Computed values

In2GaAlSe6 (P-6m2) by r2SCAN meta-GGA (remark: doubtful) => VRH shear modulus G 23.85 GPa, Hill Young's modulus E_H 63.91 GPa, elastic modulus C11 93.59 GPa, elastic modulus C12 68.66 GPa, elastic modulus C13 37.72 GPa, elastic modulus C33 123.2 GPa
TaVO4 (P2_1/c) by PET-OMat-S (machine-learned potential) => VRH shear modulus G 98.92 GPa, Hill Young's modulus E_H 255.7 GPa, Poisson's ratio from the Hill-averaged bulk and shear moduli 0.292, longitudinal wave velocity of the polycrystalline aggregate 6.905 km/s, polycrystalline transverse sound velocity 3.740 km/s, Debye temperature derived from elastic moduli 549.2 K